Relaxed structures from a DFT study of interstitial O near the interface of SiO2 on Si0.5Ge0.5(001) strained to Si

They can include metastable forms and reference structures, such as a clean host or a free molecule. Learned potentials proposed many of the starting structures, and made any amorphous part.

A periodic cell (Ge44H6O70Si89, charge +1, net moment 1 μB), relaxed in r2SCAN:
209
Lattice="10.8886 0 0 0 10.8886 0 0.5626 0.159 30.5215" pbc="T T T"
O 2.822 8.194 0.154
O 8.345 2.698 0.26
Si 1.228 1.388 0.536
Si 4.335 4.152 0.61
Si 1.648 7.121 0.586
Si 9.001 9.112 0.633
Si 3.894 9.355 0.628
Si 7.246 1.567 0.742
Si 7.375 7.366 0.723
Si 9.405 3.829 0.826
Si 2.762 0.192 1.808
Ge 10.883 8.308 1.827
Si 2.782 5.423 1.893
Ge 5.682 2.815 2.034
Si 8.279 5.547 1.978
Ge 5.546 8.23 1.991
Si 8.233 10.822 2.084
Ge 0.072 2.676 2.154
Si 1.277 9.817 3.108
Ge 4.186 1.395 3.333
Si 1.521 4.087 3.387
Si 7.058 4.123 3.439
Ge 4.312 6.624 3.352
Ge 9.713 6.841 3.391
Ge 9.597 1.269 3.512
Si 6.864 9.547 3.477
O 2.339 8.76 3.746
Si 8.332 2.749 4.843
Si 2.88 2.767 4.794
Ge 0.169 5.422 4.834
Si 8.3 8.193 4.799
Ge 5.65 5.335 4.87
Si 3.114 7.947 4.915
Ge 0.122 10.831 4.893
Ge 5.507 10.887 4.861
Ge 1.562 1.352 6.208
Ge 6.965 1.372 6.228
Si 9.685 4.061 6.237
Ge 7.009 6.798 6.236
Si 4.214 4.048 6.25
Ge 1.587 6.748 6.272
Si 4.234 9.48 6.292
Si 9.633 9.474 6.251
Si 8.335 5.387 7.639
Ge 0.168 8.158 7.65
Si 2.854 10.827 7.642
Si 8.307 10.849 7.642
Ge 0.181 2.726 7.661
Ge 5.601 2.74 7.678
Si 2.891 5.368 7.692
Ge 5.64 8.182 7.694
Ge 4.196 1.33 9.028
Ge 9.677 6.752 9.043
Ge 9.649 1.339 9.059
Si 1.567 4.032 9.081
Si 7.003 4.076 9.065
Ge 4.226 6.784 9.079
Si 1.526 9.509 9.058
Si 7.001 9.531 9.083
Si 8.336 8.149 10.433
Si 2.908 2.71 10.485
Si 8.323 2.739 10.488
Ge 5.627 5.399 10.497
Ge 11.061 5.365 10.474
Si 2.872 8.19 10.474
Ge 11.04 10.833 10.489
Ge 5.575 10.869 10.469
Si 9.626 9.468 11.84
Ge 1.576 1.331 11.879
Ge 6.931 1.389 11.887
Si 4.244 4.052 11.886
Si 9.682 4.052 11.896
Ge 1.563 6.759 11.865
Ge 7.028 6.797 11.89
Si 4.19 9.553 11.873
Ge 10.984 8.099 13.236
Ge 5.604 8.228 13.229
Si 8.238 10.791 13.192
Ge 11.086 2.712 13.291
Si 2.934 5.395 13.281
Si 8.364 5.4 13.314
Ge 5.584 2.78 13.399
Si 2.886 10.867 13.351
Ge 9.614 1.236 14.521
Ge 4.285 6.835 14.649
Si 1.48 9.424 14.578
Si 1.609 4.062 14.675
Si 6.935 9.529 14.691
Ge 4.192 1.383 14.841
Si 7.039 4.137 14.769
Ge 9.663 6.766 14.783
Si 10.953 10.711 15.877
Si 8.396 2.647 15.994
Si 2.819 8.151 15.994
Ge 11.15 5.374 16.121
Ge 5.838 5.704 16.148
Si 8.288 8.228 16.103
Si 3.045 2.983 16.243
Ge 5.638 10.877 16.199
O 1.101 0.895 16.554
Si 10.101 3.597 17.273
Si 7.336 1.155 17.45
Si 4.255 4.59 17.384
Si 1.85 6.569 17.43
Si 3.991 9.596 17.37
Si 9.464 9.744 17.395
Si 0.826 1.984 17.728
O 2.322 2.634 17.728
Ge 6.967 7.18 17.795
O 3.088 5.619 17.933
O 8.431 10.915 17.932
H 3.072 10.552 18.05
H 9.678 3.986 18.63
O 5.042 3.955 18.655
O 1.135 7.196 18.748
O 10.025 8.949 18.712
O 6.835 1.998 18.75
Si 5.355 8.557 18.902
O 11.234 1.157 19.03
Si 6.354 3.397 19.412
O 7.575 4.472 19.426
O 9.619 6.407 19.488
Si 10.662 7.661 19.479
Si 8.037 6.023 19.673
O 5.942 9.863 19.726
O 4.772 7.529 20.043
Si 10.947 1.231 20.621
O 5.887 3.111 20.913
O 9.355 1.184 20.976
O 11.06 8.14 20.968
O 0.698 2.618 21.114
O 7.748 6.335 21.249
Si 5.648 10.426 21.226
O 4.656 0.807 21.288
O 0.726 10.784 21.264
O 3.28 3.004 21.482
Si 4.724 2.361 21.745
Si 4.568 7.684 21.651
O 7.054 10.908 21.829
O 1.593 4.989 21.87
Si 10.951 9.452 21.913
Si 1.796 3.369 22.026
O 3.038 7.295 21.99
O 4.942 9.215 22.049
Si 8.608 0.274 22.105
O 9.369 9.734 22.153
O 5.521 6.687 22.479
Si 7.016 6.123 22.688
Si 2.328 6.089 22.804
O 6.989 4.565 23.146
O 5.191 2.55 23.286
O 0.798 9.18 23.315
O 8.732 1.012 23.528
O 1.525 2.835 23.523
O 3.476 5.26 23.59
O 1.339 6.694 23.922
O 7.707 6.986 23.871
Si 6.195 3.523 24.112
H 1.968 3.247 24.272
Si 0.67 8.058 24.468
O 10.023 7.742 24.764
Si 8.081 1.23 24.982
O 7.192 2.581 24.963
Si 3.912 5.15 25.131
O 5.335 4.399 25.171
Si 8.58 7.233 25.208
O 7.185 10.814 25.389
O 2.735 4.241 25.788
O 4.021 6.608 25.806
O 1.36 8.587 25.812
O 9.312 1.454 26.005
O 8.702 5.83 26.025
O 7.96 8.387 26.171
O 5.438 8.845 26.204
H 2.799 10.606 26.347
Si 6.883 9.574 26.397
O 0.757 2.702 26.612
Si 4.542 7.679 26.904
Si 2.139 9.439 26.941
Si 10.157 2.261 27.109
Si 2.03 3.578 27.077
O 9.371 3.635 27.479
Si 8.97 5.21 27.494
O 3.264 8.426 27.57
O 3.123 2.628 27.792
O 5.306 4.139 27.928
O 6.93 10.208 27.896
O 5.407 6.831 27.996
O 1.617 4.771 28.077
O 1.091 9.96 28.069
O 10.187 6.062 28.186
O 10.357 1.222 28.343
O 5.34 1.44 28.286
O 7.609 5.361 28.353
Si 4.548 2.827 28.517
Si 6.019 5.451 28.585
Si 6.169 0.233 28.985
Si 0.584 5.547 29.037
Si 10.985 10.787 29.038
O 9.831 9.787 29.603
O 1.432 6.717 29.771
H 7.603 7.256 29.832
O 5.166 10.162 29.826
O 7.252 0.946 29.949
H 2.138 2.468 29.976
O 4.345 3.145 30.105
O 10.89 4.502 30.115
O 5.718 5.387 30.191
O 0.879 0.358 30.382

A periodic cell (Ge44H6O70Si89), relaxed in r2SCAN:
209
Lattice="10.8886 0 0 0 10.8886 0 0.5626 0.159 30.5215" pbc="T T T"
O 2.934 7.994 0.019
O 8.298 2.656 0.257
Si 4.138 9.058 0.335
Si 4.388 4.089 0.631
Si 1.709 7.03 0.566
Si 1.196 1.437 0.761
Si 7.237 1.502 0.789
Si 9.347 3.791 0.85
Si 7.538 7.342 0.762
Si 9.179 9.11 0.754
O 3.552 10.403 0.984
Si 2.778 5.347 1.87
Ge 5.639 8.152 1.932
Si 8.294 5.513 2.021
Ge 0.191 8.249 1.955
Si 2.664 0.275 2.129
Ge 5.704 2.791 2.089
Si 8.271 10.806 2.134
Ge 10.844 2.703 2.263
Ge 4.174 6.746 3.304
Si 1.481 4.104 3.43
Ge 9.716 6.829 3.426
Si 1.473 9.612 3.447
Ge 4.178 1.495 3.475
Si 6.997 4.178 3.496
Si 6.828 9.559 3.468
Ge 9.545 1.262 3.621
Si 2.868 8.206 4.735
Si 8.277 8.218 4.79
Ge 5.502 0.028 4.883
Si 2.839 2.841 4.875
Si 8.273 2.784 4.903
Ge 0.144 5.438 4.88
Ge 5.525 5.449 4.854
Ge 0.113 10.83 4.964
Ge 6.958 6.843 6.229
Ge 1.555 6.858 6.226
Si 4.138 9.525 6.234
Ge 1.517 1.404 6.263
Ge 6.921 1.409 6.284
Si 4.165 4.139 6.298
Si 9.642 4.089 6.28
Si 9.574 9.503 6.294
Si 8.277 5.428 7.638
Ge 5.564 8.233 7.647
Si 2.819 10.868 7.646
Ge 5.548 2.792 7.69
Ge 11.022 2.768 7.697
Si 2.845 5.478 7.684
Ge 11.013 8.193 7.659
Si 8.264 10.89 7.67
Ge 4.152 1.372 9.044
Ge 9.631 6.783 9.049
Ge 9.612 1.37 9.092
Si 1.528 4.109 9.077
Si 6.963 4.115 9.079
Ge 4.193 6.846 9.093
Si 1.488 9.549 9.067
Si 6.929 9.567 9.075
Si 8.285 8.188 10.413
Si 2.866 2.767 10.47
Si 8.285 2.777 10.494
Ge 5.587 5.44 10.494
Ge 11.013 5.402 10.477
Si 2.838 8.24 10.476
Ge 5.533 10.91 10.47
Ge 11.007 10.865 10.5
Si 9.582 9.497 11.837
Ge 1.544 1.378 11.878
Ge 6.9 1.421 11.893
Si 4.209 4.088 11.888
Si 9.647 4.083 11.906
Ge 1.528 6.798 11.861
Ge 6.996 6.832 11.889
Si 4.155 9.594 11.883
Ge 10.947 8.13 13.226
Ge 5.575 8.262 13.219
Si 8.206 10.823 13.191
Ge 11.053 2.745 13.288
Si 2.897 5.432 13.27
Si 8.33 5.433 13.309
Si 2.851 10.91 13.345
Ge 5.553 2.812 13.392
Ge 9.591 1.26 14.524
Ge 4.262 6.862 14.64
Si 1.448 9.454 14.569
Si 1.582 4.093 14.67
Si 6.907 9.553 14.689
Ge 4.168 1.409 14.84
Si 7.015 4.16 14.764
Ge 9.639 6.789 14.781
Si 10.932 10.734 15.876
Si 8.369 2.67 15.992
Si 2.795 8.179 15.978
Ge 11.121 5.392 16.12
Ge 5.815 5.726 16.135
Si 8.27 8.254 16.093
Si 3.028 3.016 16.222
Ge 5.61 10.897 16.196
O 1.093 0.905 16.557
Si 10.084 3.603 17.275
Si 7.31 1.17 17.44
Si 4.234 4.616 17.371
Si 1.83 6.592 17.408
Si 3.973 9.607 17.374
Si 9.443 9.766 17.392
Si 0.826 2.002 17.722
O 2.313 2.666 17.714
Ge 6.954 7.191 17.779
O 3.068 5.647 17.924
O 8.411 10.938 17.933
H 3.061 10.555 18.074
H 9.668 3.983 18.637
O 6.798 2.004 18.747
O 5.01 3.975 18.652
O 1.123 7.228 18.73
O 9.999 8.97 18.72
Si 5.345 8.553 18.892
O 0.4 1.175 19.045
Si 6.321 3.407 19.399
O 7.549 4.476 19.413
O 9.611 6.411 19.458
Si 10.645 7.673 19.46
Si 8.028 6.025 19.646
O 5.946 9.845 19.733
O 4.774 7.517 20.039
Si 10.971 1.205 20.625
O 9.37 1.128 20.925
O 5.86 3.117 20.905
O 11.048 8.123 20.96
O 0.69 2.581 21.189
O 7.773 6.316 21.237
Si 5.67 10.394 21.238
O 4.686 0.78 21.315
O 0.746 10.754 21.27
O 3.277 2.946 21.542
Si 4.593 7.65 21.648
Si 4.742 2.335 21.766
O 7.081 10.868 21.838
O 1.612 4.948 21.932
Si 10.971 9.422 21.921
O 3.072 7.239 22.006
Si 8.635 0.255 22.088
Si 1.799 3.326 22.089
O 4.968 9.178 22.061
O 9.398 9.719 22.195
O 5.547 6.642 22.464
Si 7.046 6.087 22.672
Si 2.383 6.041 22.845
O 7.031 4.529 23.138
O 5.245 2.518 23.297
O 0.84 9.128 23.309
O 8.789 1.064 23.47
O 1.534 2.807 23.594
O 3.524 5.191 23.621
O 7.729 6.948 23.858
O 1.442 6.669 23.989
Si 6.252 3.49 24.12
H 1.989 3.22 24.333
Si 0.716 8.022 24.48
O 10.075 7.638 24.713
Si 8.158 1.208 24.942
O 7.252 2.551 24.972
O 5.402 4.364 25.188
Si 3.984 5.126 25.162
Si 8.627 7.17 25.182
O 7.279 10.755 25.265
O 4.138 6.616 25.761
O 1.339 8.594 25.84
O 2.82 4.247 25.882
O 9.396 1.404 25.966
O 8.716 5.771 26.007
O 8.054 8.351 26.135
O 5.549 8.85 26.284
H 2.85 10.566 26.327
Si 7.013 9.569 26.352
O 0.82 2.684 26.629
Si 4.627 7.658 26.909
Si 2.187 9.414 26.947
Si 10.216 2.21 27.096
Si 2.093 3.541 27.141
O 9.393 3.569 27.448
Si 8.995 5.144 27.475
O 3.313 8.378 27.53
O 7.199 10.321 27.779
O 3.163 2.562 27.852
O 5.369 4.039 27.942
O 5.441 6.751 27.991
O 10.224 5.988 28.147
O 1.191 9.953 28.11
O 1.658 4.701 28.169
O 10.408 1.173 28.331
O 5.365 1.314 28.299
O 7.646 5.303 28.35
Si 4.614 2.725 28.547
Si 6.055 5.373 28.592
Si 6.282 11.007 28.919
Si 0.575 5.485 29.07
Si 11.099 10.797 29.084
O 5.4 9.762 29.488
O 9.988 9.791 29.717
O 1.367 6.688 29.803
H 7.774 7.255 29.861
O 7.205 0.829 30.036
O 4.464 3.048 30.13
O 10.838 4.452 30.132
O 5.749 5.335 30.194
O 1.026 0.449 30.367
H 2.316 2.582 30.352

A periodic cell (Ge44H6O70Si89, charge +1, net moment 1 μB), relaxed in r2SCAN:
209
Lattice="10.8886 0 0 0 10.8886 0 0.5626 0.159 30.5215" pbc="T T T"
O 2.93 7.997 0.017
O 8.295 2.655 0.257
Si 4.137 9.06 0.321
Si 4.387 4.091 0.612
Si 1.706 7.031 0.552
Si 1.192 1.431 0.747
Si 9.174 9.11 0.739
Si 7.235 1.499 0.776
Si 9.347 3.791 0.838
Si 7.536 7.336 0.75
O 3.557 10.401 0.985
Si 2.781 5.35 1.867
Ge 0.185 8.249 1.948
Ge 5.638 8.151 1.917
Si 8.293 5.511 2.015
Si 2.662 0.272 2.12
Ge 5.698 2.789 2.081
Si 8.272 10.806 2.132
Ge 10.846 2.701 2.252
Ge 4.177 6.749 3.292
Si 1.481 4.103 3.416
Ge 9.716 6.828 3.416
Si 1.47 9.608 3.437
Ge 4.175 1.497 3.465
Si 6.993 4.175 3.482
Si 6.826 9.556 3.455
Ge 9.548 1.266 3.61
Si 2.869 8.205 4.734
Ge 5.525 5.451 4.85
Si 8.275 8.216 4.789
Ge 5.502 0.028 4.877
Si 2.836 2.84 4.874
Si 8.27 2.785 4.902
Ge 0.145 5.437 4.876
Ge 0.113 10.826 4.96
Ge 6.956 6.84 6.224
Ge 1.554 6.855 6.218
Si 4.139 9.528 6.226
Ge 1.514 1.401 6.256
Ge 6.918 1.405 6.276
Si 4.165 4.142 6.287
Si 9.642 4.091 6.272
Si 9.571 9.505 6.286
Si 8.279 5.43 7.643
Ge 5.561 8.232 7.65
Ge 5.546 2.793 7.692
Ge 11.019 2.766 7.698
Si 2.845 5.479 7.689
Ge 11.013 8.194 7.66
Si 2.821 10.869 7.651
Si 8.262 10.89 7.677
Ge 4.152 1.376 9.042
Ge 9.631 6.787 9.048
Ge 9.611 1.372 9.091
Si 1.527 4.107 9.073
Si 6.962 4.115 9.075
Ge 4.192 6.847 9.092
Si 1.488 9.549 9.064
Si 6.926 9.566 9.073
Si 8.282 8.189 10.424
Si 2.864 2.768 10.481
Si 8.283 2.778 10.503
Ge 5.589 5.442 10.503
Ge 11.015 5.405 10.484
Si 2.835 8.24 10.489
Ge 5.533 10.912 10.478
Ge 11.008 10.866 10.507
Si 9.583 9.498 11.841
Ge 1.544 1.377 11.881
Ge 6.898 1.422 11.897
Si 4.21 4.09 11.891
Si 9.647 4.086 11.907
Ge 1.529 6.797 11.867
Ge 6.995 6.832 11.896
Si 4.154 9.596 11.886
Ge 10.946 8.129 13.239
Ge 5.573 8.264 13.233
Si 8.206 10.824 13.201
Ge 11.051 2.744 13.301
Si 2.899 5.432 13.285
Si 8.332 5.434 13.322
Ge 5.553 2.813 13.405
Si 2.852 10.912 13.358
Ge 9.588 1.262 14.532
Si 1.45 9.455 14.576
Si 1.582 4.092 14.678
Ge 4.261 6.863 14.651
Si 6.909 9.555 14.698
Ge 4.169 1.411 14.848
Si 7.015 4.162 14.775
Ge 9.639 6.789 14.793
Si 10.933 10.737 15.886
Si 8.371 2.672 16.006
Si 2.795 8.182 15.991
Ge 11.123 5.391 16.134
Ge 5.817 5.731 16.148
Si 8.272 8.257 16.107
Si 3.029 3.018 16.236
Ge 5.61 10.899 16.207
O 1.093 0.919 16.547
Si 10.086 3.604 17.29
Si 4.237 4.618 17.386
Si 1.831 6.595 17.424
Si 3.972 9.61 17.383
Si 9.447 9.768 17.407
Si 7.31 1.172 17.454
Si 0.828 1.999 17.732
O 2.315 2.665 17.722
Ge 6.959 7.193 17.792
O 3.07 5.649 17.931
O 8.412 10.939 17.937
H 3.057 10.56 18.075
H 9.67 3.987 18.65
O 5.014 3.975 18.659
O 1.124 7.232 18.739
O 10.002 8.97 18.728
O 6.798 2.006 18.755
Si 5.345 8.555 18.902
O 0.399 1.157 19.04
Si 6.323 3.408 19.413
O 7.552 4.477 19.413
O 9.614 6.412 19.46
Si 10.647 7.675 19.476
Si 8.034 6.022 19.66
O 5.945 9.849 19.732
O 4.771 7.516 20.038
Si 10.975 1.2 20.626
O 9.375 1.124 20.923
O 5.863 3.119 20.916
O 11.048 8.125 20.972
O 0.697 2.583 21.166
O 7.776 6.316 21.244
Si 5.674 10.394 21.244
O 4.691 0.78 21.319
O 0.755 10.755 21.275
O 3.279 2.944 21.544
Si 4.59 7.647 21.651
Si 4.743 2.334 21.776
O 7.089 10.861 21.836
O 1.615 4.949 21.918
Si 10.98 9.427 21.936
O 3.069 7.241 22.004
Si 8.64 0.258 22.093
Si 1.798 3.328 22.079
O 4.972 9.174 22.06
O 9.409 9.727 22.213
O 5.544 6.633 22.458
Si 7.042 6.083 22.678
Si 2.381 6.039 22.839
O 7.033 4.527 23.142
O 5.245 2.516 23.306
O 0.853 9.128 23.319
O 8.784 1.08 23.468
O 1.518 2.81 23.582
O 3.523 5.189 23.614
O 7.717 6.952 23.863
O 1.44 6.661 23.985
Si 6.252 3.491 24.127
H 1.978 3.215 24.322
Si 0.716 8.013 24.48
O 10.071 7.635 24.699
Si 8.156 1.211 24.942
O 7.249 2.553 24.985
O 5.401 4.37 25.189
Si 3.982 5.128 25.154
Si 8.627 7.17 25.178
O 7.281 10.753 25.258
O 4.134 6.618 25.755
O 2.819 4.248 25.876
O 1.329 8.573 25.851
O 9.394 1.4 25.968
O 8.717 5.768 26.002
O 8.06 8.35 26.137
O 5.552 8.85 26.278
Si 7.016 9.567 26.342
H 2.837 10.559 26.31
O 0.819 2.682 26.623
Si 4.627 7.659 26.9
Si 2.185 9.407 26.94
Si 10.216 2.21 27.09
Si 2.092 3.539 27.13
O 9.395 3.567 27.45
Si 8.994 5.142 27.466
O 3.317 8.382 27.53
O 3.162 2.559 27.845
O 7.203 10.32 27.772
O 5.371 4.037 27.939
O 5.439 6.751 27.986
O 10.221 5.988 28.144
O 1.196 9.949 28.113
O 1.66 4.695 28.166
O 10.412 1.177 28.332
O 5.367 1.315 28.299
O 7.648 5.303 28.348
Si 4.612 2.724 28.536
Si 6.056 5.374 28.579
Si 6.283 11.005 28.906
Si 0.575 5.482 29.057
Si 11.098 10.794 29.074
O 5.401 9.762 29.481
O 9.983 9.788 29.708
O 1.366 6.685 29.797
H 7.776 7.244 29.85
O 7.205 0.819 30.034
O 4.456 3.049 30.123
O 10.841 4.454 30.131
O 5.751 5.336 30.187
H 2.313 2.571 30.335
O 1.014 0.436 30.374

A periodic cell (Ge44H6O70Si89, charge -2), relaxed in r2SCAN:
209
Lattice="10.8886 0 0 0 10.8886 0 0.5626 0.159 30.5215" pbc="T T T"
O 2.834 8.252 0.145
O 8.431 2.685 0.229
Si 1.375 1.509 0.5
Si 4.41 4.165 0.637
Si 1.704 7.131 0.612
Si 3.967 9.38 0.591
Si 7.329 1.58 0.778
Si 7.49 7.389 0.797
Si 9.143 9.121 0.78
Si 9.449 3.813 0.899
Si 3.01 0.351 1.708
Si 2.802 5.412 1.86
Ge 5.803 2.89 2.036
Si 8.292 5.519 2.021
Ge 0.09 8.176 1.995
Ge 5.594 8.265 1.958
Si 8.279 10.83 2.134
Ge 0.123 2.619 2.181
O 1.881 10.677 2.758
Ge 4.328 1.501 3.315
Ge 4.189 6.782 3.317
Si 1.538 4.09 3.386
Si 7.048 4.205 3.505
Ge 9.679 6.771 3.47
Si 6.877 9.56 3.495
Ge 9.632 1.25 3.581
Si 1.262 9.433 3.608
Si 2.886 2.755 4.754
Si 8.321 2.773 4.849
Ge 5.524 5.423 4.845
Si 2.849 8.159 4.765
Si 8.268 8.187 4.806
Ge 0.158 5.366 4.862
Ge 5.509 10.903 4.852
Ge 10.893 10.751 5.074
Ge 1.539 1.356 6.208
Ge 6.947 1.397 6.244
Si 4.15 4.068 6.243
Ge 1.544 6.796 6.239
Ge 6.948 6.814 6.242
Si 4.126 9.514 6.217
Si 9.646 4.048 6.279
Si 9.479 9.447 6.378
Ge 5.558 2.776 7.647
Si 8.274 5.388 7.62
Ge 5.542 8.219 7.632
Si 2.814 10.836 7.63
Ge 0.149 2.724 7.659
Si 2.834 5.391 7.652
Ge 10.998 8.156 7.656
Si 8.193 10.856 7.691
Ge 4.157 1.348 9.014
Ge 9.611 6.748 9.047
Si 1.487 9.514 9.047
Ge 9.6 1.337 9.061
Si 1.525 4.056 9.066
Si 6.967 4.08 9.057
Ge 4.168 6.799 9.055
Si 6.891 9.531 9.095
Si 2.866 2.732 10.45
Si 2.825 8.201 10.445
Si 8.27 8.162 10.401
Si 8.282 2.749 10.464
Ge 5.579 5.4 10.461
Ge 11.005 5.357 10.458
Ge 10.993 10.82 10.473
Ge 5.504 10.874 10.469
Ge 1.527 6.756 11.84
Si 9.573 9.46 11.826
Ge 1.542 1.333 11.85
Ge 6.902 1.385 11.873
Si 9.633 4.048 11.887
Si 4.203 4.053 11.866
Ge 6.985 6.794 11.869
Si 4.122 9.555 11.864
Si 2.892 5.387 13.244
Ge 10.945 8.1 13.201
Ge 5.562 8.239 13.191
Si 8.201 10.783 13.173
Ge 11.053 2.718 13.253
Si 8.314 5.393 13.282
Si 2.83 10.864 13.326
Ge 5.547 2.785 13.369
Ge 9.587 1.232 14.497
Si 1.577 4.061 14.646
Ge 4.245 6.837 14.617
Si 1.436 9.421 14.561
Si 7.003 4.134 14.748
Si 6.894 9.526 14.67
Ge 4.148 1.384 14.814
Ge 9.622 6.762 14.751
Si 10.911 10.699 15.853
Si 8.361 2.644 15.962
Si 2.788 8.155 15.967
Ge 11.116 5.375 16.085
Ge 5.801 5.701 16.112
Si 8.258 8.23 16.066
Si 3.016 2.992 16.201
Ge 5.603 10.882 16.173
O 1.069 0.855 16.571
Si 10.072 3.59 17.235
Si 4.219 4.596 17.349
Si 7.305 1.151 17.417
Si 1.821 6.564 17.388
Si 3.971 9.586 17.358
Si 9.42 9.743 17.363
Si 0.804 1.988 17.693
O 2.298 2.634 17.7
Ge 6.943 7.169 17.758
O 3.057 5.622 17.931
O 8.398 10.915 17.936
H 3.068 10.524 18.084
O 5.002 3.96 18.64
H 9.66 3.966 18.602
O 6.802 1.993 18.735
O 1.109 7.198 18.719
O 9.98 8.951 18.703
Si 5.352 8.542 18.875
O 0.36 1.202 19.044
Si 6.317 3.396 19.375
O 7.544 4.466 19.427
Si 10.632 7.658 19.435
O 9.598 6.397 19.474
Si 8.008 6.023 19.637
O 5.953 9.835 19.734
O 4.785 7.519 20.049
Si 10.945 1.226 20.617
O 5.856 3.112 20.889
O 11.04 8.124 20.938
O 9.351 1.164 20.966
O 0.68 2.589 21.196
O 7.753 6.323 21.238
Si 5.662 10.401 21.222
O 0.719 10.767 21.248
O 4.669 0.783 21.294
O 3.27 2.951 21.54
Si 4.59 7.669 21.648
Si 4.737 2.337 21.745
O 7.06 10.891 21.85
O 1.614 4.963 21.895
Si 10.948 9.428 21.884
O 3.062 7.271 22.002
Si 8.616 0.261 22.104
Si 1.794 3.344 22.076
O 4.956 9.198 22.064
O 9.374 9.72 22.164
O 5.542 6.678 22.494
Si 7.04 6.109 22.678
Si 2.355 6.068 22.816
O 7.007 4.55 23.143
O 5.239 2.516 23.279
O 0.817 9.151 23.278
O 8.772 1.019 23.517
O 1.526 2.853 23.592
O 3.498 5.239 23.61
O 1.362 6.676 23.928
O 7.744 6.955 23.871
Si 6.226 3.5 24.109
H 1.963 3.287 24.332
Si 0.699 8.051 24.452
O 10.054 7.739 24.756
Si 8.149 1.235 24.984
O 7.238 2.574 24.961
O 5.354 4.36 25.169
Si 3.952 5.151 25.15
Si 8.618 7.211 25.209
O 7.268 10.807 25.381
O 2.757 4.298 25.843
O 4.123 6.626 25.775
O 1.409 8.599 25.775
O 9.391 1.476 25.988
O 8.759 5.813 26.025
O 7.999 8.368 26.164
O 5.495 8.884 26.226
H 2.859 10.59 26.335
Si 6.955 9.585 26.413
O 0.824 2.713 26.67
Si 4.609 7.692 26.902
Si 2.183 9.431 26.929
Si 10.216 2.251 27.14
Si 2.095 3.595 27.145
O 9.412 3.622 27.488
Si 9.035 5.204 27.508
O 3.301 8.404 27.54
O 3.226 2.639 27.782
O 5.388 4.165 27.916
O 7.05 10.241 27.89
O 5.48 6.847 27.98
O 1.121 9.95 28.028
O 5.451 1.46 28.247
O 1.685 4.758 28.172
O 10.273 6.047 28.156
O 10.396 1.185 28.344
O 7.676 5.386 28.356
Si 4.654 2.839 28.518
Si 6.086 5.472 28.603
Si 6.252 0.246 28.988
Si 0.633 5.574 29.098
Si 11.099 10.793 29.078
O 10.008 9.796 29.735
O 5.215 10.143 29.732
O 1.457 6.789 29.767
H 7.748 7.298 29.889
O 7.293 0.957 29.983
H 2.132 2.687 29.983
O 4.468 3.143 30.098
O 10.904 4.574 30.183
O 5.76 5.42 30.188
O 1.12 0.432 30.293
